According to DFT-r2SCAN, the Co_{Al} defect in luzonite AlAs4Ga3 (an ordered alloy) has a Bader charge on Co for defect charge state q = 0 of 0.47 e and a Bader charge on Co for defect charge state q = -1 of 0.54 e. At the r²SCAN ΔSCF on r²SCAN+rVV10 geometries level, a Co atom (in C2CoNO3; bonded to N and 2 C, and to O of the surface) of the adsorbed product of the step Co(CO)3(NO) → Co(CO)2(NO)* + CO on (101) face of alpha-cristobalite SiO2 carrying 4.9 hydroxyls per square nanometre as single silanols (coverage 0.61 per nm²) (remark: its lab check passed, but had no case like this; its calibration, in a metal, may not carry over; the product may have lower forms; less sure for a transition metal in a compound) shows a Co 2p3/2 binding energy (referenced to the vacuum level of the adsorbate-free surface, calibrated to one measured line) of 786.38 eV. According to harmonic transition-state theory on optB88-vdW//rev-vdW-DF2, the splitting of Mo(PF3)2* into Mo(PF3)* and PF3* on the Mo5Si3(110) surface with silicon as the outermost layer (remark: the same calculation in rev-vdW-DF2 missed its lab check on barriers; a ligand is bound by another atom than usual; an earlier saddle may be higher) has a log10 of the reverse rate constant in s⁻¹ at 300 °C, per site at unit coverages of 1.3. According to RPBE ΔSCF on r²SCAN+rVV10 geometries, a C atom (bonded to 3 H and N; one of 4 alike) of intact adsorbed SiMe2(NMe2)2 on bare Al(111) (coverage 0.91 per nm²) (remark: not checked against measurements; the hole is probably overscreened in this small cell) has a work-function-corrected C 1s BE shift (adsorbate-free surface Φ added) relative to C bonded to 3 H and N in gas-phase Me2Si(NMe2)2 of -0.65 eV. According to HSE06 on r²SCAN geometries, an O atom (bonded to 3 Ga at 1.86 to 1.98 Å) in amorphous Ga-Zn mixed oxide with a molar Ga-to-Zn ratio of 5:1 (defect-free, quenched sample 4) (remark: such values missed their lab check; a learned potential made the glass) has a ¹⁷O quadrupole coupling constant (C_Q) of 6.28 MHz. According to B2GP-PLYP-D3(BJ)//ωB97X-D3(BJ), gaseous FeCpMe(CO)2 (name: dicarbonyl(cyclopentadienyl)(methyl)iron) (remark: not checked against measurements; the double hybrid and the other functionals disagree; spin-contaminated) has an adiabatic electron affinity E_ea of -0.44 eV. At the r²SCAN+rVV10 level, polar orthorhombic (Pca21) Hf0.5Zr0.5O2 with Y on 12.5% of the cation sites and W on 6.25% of the cation sites (stress-free, one quasi-random Hf13Zr13Y4W2O64 cell, uniform polarization reversal with the polar and spacer layers swapping roles) shows a transition-state volume per cation of 34.49 Å^3 and a calculated band-gap energy (at the transition state) of 2.90 eV. At the PBEsol on r²SCAN+rVV10 geometries level, an unsupported 6-cation-layer (001) slab cleaved from ferroelectric o-HfO2 (Pca21) (polar axis c, 1×2 cell, with 2 × (OH⁻ added on the positive face and H⁺ added on the negative face), doped with 1 Nb for Hf and 1 N for O per 52 Å² cell, dopants in the outermost cation layer at the polarization's negative face) (remark: not checked against measurements; sensitive to the arrangement of H) shows an E_vac offset change vs. undoped film (P+ face minus P− face) of -1.08 eV. According to DFT-PBEsol, a kink in the [-111]-oriented step on the (211) surface of W (Im-3m) (unreconstructed, from the vicinal (15 5 8) surface with kinks 8.2 Å apart and terraces 10.7 Å wide, for the W atom with 11 neighbours within 3.28 Å) has an atomic shift from the bulk-truncated position perpendicular to the vicinal plane (positive toward the vacuum) of -0.04 Å, a mean bond-length relaxation (d − d_bulk)/d_bulk of -1.0 % and a mean energy of the filled d states (E_F set to zero) of -2.51 eV. According to r²SCAN ΔSCF on r²SCAN+rVV10 geometries, a C atom (bonded to 3 H and C) of intact adsorbed MeCHO on hydroxylated (-111) face of monoclinic-phase ZrO2 bearing 4.5 bridging OH groups per square nanometer (coverage 0.75 per nm²) (remark: not checked against measurements; a bond of the surface opens) has a core-level C 1s binding-energy shift (relative to C bonded to 3 H and C in gaseous MeCHO) of -1.58 eV, an initial-state part of the C 1s shift (relative to C bonded to 3 H and C in gaseous MeCHO) of -0.38 eV and a final-state (screening) part of the C 1s shift (relative to C bonded to 3 H and C in gaseous MeCHO) of -1.20 eV. At the PBEsol on r²SCAN geometries level, the Ag_{Au} defect in Al2Au (Fm-3m) (rich limits set by the pure elements or spontaneous vacancies, ignoring other compounds) (remark: not checked against measurements) shows an Ag impurity formation energy in the Au-rich limit, referenced to bulk Ag of 1.29 eV and an Ag impurity formation energy in the Al-rich limit, referenced to bulk Ag of -0.07 eV. According to r²SCAN ΔSCF on r²SCAN+rVV10 geometries, a surface Ga atom (bonded to 3 As, and to N of the adsorbate; 0.4 Å below the adsorbate-free surface's top heavy atom) beside intact adsorbed HNMe2 on clean GaAs(110) surface (coverage 0.74 per nm²) (remark: its lab check passed, but had no case like this) has an E_B(Ga 2p3/2) − E_B(substrate Ga 2p3/2) of 0.06 eV, an initial-state contribution to the Ga 2p3/2 core-level shift relative to the substrate peak of -0.25 eV and a Ga 2p3/2 XPS shift due to final-state effects, measured from the substrate's own peak of 0.31 eV. At the HSE06-D3(BJ)//r²SCAN+rVV10 level, the etch step *ZnF + *O + HF(g) + HF(g) → *ZnF-F + *O-H + HF(g), where F is shared with Zn and Zn (HF splitting its H-F bond over ZnF and O, with a second HF as the proton's relay) on fluorinated wurtzite ZnO(10-10), with 11.9 F per nm² (at a site with one Zn that starts bonded to O at 1.88, O at 1.93, O at 1.99 and F at 2.05 Å, 1.34 nm² cell) (remark: not checked against measurements; a barrierless path may exist; a higher saddle may lie on the way; the saddle covers only a later part of the step; the saddle covers only part of the step; the saddle may be that of another motion; the surface is metastable, as it has a lower form) shows an activation energy of the reverse reaction starting from the adsorbed products of -0.05 eV. According to r²SCAN+rVV10, the non-polar Pbcn phase of Hf0.5Zr0.5O2 with 6.25% of the cations replaced by Y and 6.25% by Ta (clamped to the polar phase's (001) plane at 0% biaxial strain, in its own lowest orientation, one quasi-random Hf14Zr14Y2Ta2O64 cell) has a CN_eff(Y) of 5.9, an average length of bonds to Y of 2.238 Å, a CN_eff(Hf) of 5.8, an average length of bonds to Hf of 2.090 Å, a CN_eff(Zr) of 5.8 and an average length of bonds to Zr of 2.105 Å. At the ωB97M-V/SMD//B3LYP-D4 level, TS-2 of aqueous HF2⁻ attack, with NH4⁺, cleaving the Ti–O bond in Ti(OH)3-OTi(OH)3, a TiO2 cluster model (3 further explicit waters, etchant at 1 mol/L, its parts already together, a path on which the metal first binds the new group; at this point: Ti-F forms) shows a Wiberg bond order (WBO) of the titanium–oxygen bond to the leaving group of 0.70. According to HSE06-D3//r²SCAN+rVV10, CoCp(CO)2 adsorbed on amorphous HfO2 with 6.7 F per nm² (coverage 0.84 per nm², intact) (remark: not checked against measurements; one small patch, and a learned potential made the glass; the surface is metastable, as it has a lower form) has an E_slab+ads − E_slab − E_ads,free of -1.29 eV.